{"formula": "rhombohedral arsenic", "case": "-1.2% (0001) biaxial strain", "xc": "LDA", "lowest optical phonon at the zone centre (negative if imaginary) [cm⁻¹]": 176.7}